DFT results

## monoclinic N2NbTa [C2]
GGA-PBE results
mean separation ⟨d⟩ between nitrogen and its 5 closest neighbors: 2.151 angstrom